Calculated properties

When SiO₂ (space group P3₁21) (α-quartz structure, in compression along [0001], other stresses relaxed) is calculated with DFT (r2SCAN) (remark: past the first instability in r2SCAN), the shortest Si–O bond length at peak stress among bonds present in the unstrained crystal is 1.61 Å and the max. Si-O interatomic distance at max. stress (zero-strain neighbor list) is 1.61 Å.
We ran ωB97X-D3(BJ) on gaseous Si(OH)(OtBu)3⁺ (doublet, cation of: tris(tert-butoxy)(hydroxy)silane) and found that its shortest center-to-ligand Si-O distance is 1.599 Å, its longest Si–O distance from the central atom to a ligand is 1.762 Å, its smallest ∠(O–Si–O) is 101 ° and its largest O–Si–O bond angle is 117 °.
When gaseous Si(OEt)4⁺ (doublet, cation of: tetraethoxysilane (TEOS)) is calculated with ωB97X-D3(BJ), the shortest center-to-ligand Si-O distance is 1.589 Å, the longest Si–O distance from the central atom to a ligand is 1.783 Å, the smallest ∠(O–Si–O) is 101 ° and the largest O–Si–O bond angle is 120 °.
When gaseous SiO(OH)2⁻ (doublet, anion of: dihydroxooxosilicon) is calculated with ωB97X-D3(BJ), the shortest center-to-ligand Si-O distance is 1.561 Å, the longest Si–O distance from the central atom to a ligand is 1.700 Å, the smallest ∠(O–Si–O) is 101 ° and the largest O–Si–O bond angle is 116 °.
We ran ωB97X-D3(BJ) on gaseous Si(OMe)3(OAc)⁻ (doublet, anion of: (acetato)trimethoxysilane) (remark: the ion is at best metastable) and found that its shortest center-to-ligand Si-O distance is 1.682 Å, its longest Si–O distance from the central atom to a ligand is 1.831 Å, its smallest ∠(O–Si–O) is 74 ° and its largest O–Si–O bond angle is 166 °.
We ran ωB97X-D3(BJ) on gaseous Si(OH)2(OEt)⁺ (singlet, cation of: ethoxodihydroxosilicon) and found that its shortest center-to-ligand Si-O distance is 1.550 Å, its longest Si–O distance from the central atom to a ligand is 1.573 Å, its smallest ∠(O–Si–O) is 118 ° and its largest O–Si–O bond angle is 121 °.
When gaseous Si(OH)(OtBu)⁺ (doublet, cation of: (tert-butoxo)(hydroxo)silicon) is calculated with ωB97X-D3(BJ), the shortest center-to-ligand Si-O distance is 1.559 Å, the longest Si–O distance from the central atom to a ligand is 1.589 Å and the ∠O–Si–O is 116 °.
When gaseous Si(OH)(OEt)⁺ (doublet, cation of: ethoxo(hydroxo)silicon) is calculated with ωB97X-D3(BJ), the shortest center-to-ligand Si-O distance is 1.562 Å, the longest Si–O distance from the central atom to a ligand is 1.586 Å and the ∠O–Si–O is 116 °.